Calculated properties

zinc-blende GeSi, Cu incorporated on the Si sublattice
functional: HSE06
nearest-neighbour distance dNN of Cu (neighbour: Ge), charge -2: 2.29 Å
Cu off-site displacement, q = -2: 0.01 Å